{"formula": "YCrOSe2", "sg": "C2/m", "xc": "r2SCAN", "bulk modulus [GPa]": 101}
{"formula": "orthorhombic PbCl2", "observed": "bulk modulus = 28.94 GPa (orthorhombic, 298 K, adiabatic, Hill average of single-crystal constants, Brillouin scattering elastic constants)", "xc": "r2SCAN+rVV10", "bulk modulus [GPa]": 33}
{"formula": "La3AcO4Cl4", "sg": "Pmm2", "xc": "r2SCAN+rVV10", "bulk modulus [GPa]": 79}
{"formula": "TlThN", "sg": "P4/nmm", "xc": "r2SCAN", "bulk modulus [GPa]": 61}
{"formula": "Cd(SH)Br", "sg": "P6_3mc", "xc": "r2SCAN+rVV10", "bulk modulus [GPa]": 26}
{"formula": "Mo24Si7P", "sg": "Im-3", "xc": "r2SCAN", "bulk modulus [GPa]": 265}
{"formula": "ZrRuSi", "sg": "P-62m", "xc": "PBEsol", "bulk modulus [GPa]": 207}
{"formula": "columbite MgNb2O6", "xc": "r2SCAN+rVV10", "bulk modulus [GPa]": 154}
{"formula": "Hg2CdO2(SeO4)", "sg": "P-1", "xc": "r2SCAN+rVV10", "bulk modulus [GPa]": 68}
{"formula": "Tl2HgSnTe4", "sg": "I-42m", "xc": "r2SCAN+rVV10", "bulk modulus [GPa]": 27}
{"formula": "CaTi63", "sg": "Fmm2", "xc": "r2SCAN", "bulk modulus [GPa]": 113}
{"formula": "NpRh3Zn2", "sg": "P-3m1", "xc": "r2SCAN", "bulk modulus [GPa]": 169}